When dissociation of adsorbed BHOC(CF3)(CHC(CF3)(O)) into adsorbed BOC(CF3)(CHC(CF3)(O)) and an adsorbed H atom on the (100) surface of Ir is calculated with RPBE//rev-vdW-DF2 (remark: the saddle is mainly another motion than the bond's breaking), the activation energy from the adsorbed reactant is 0.22 eV.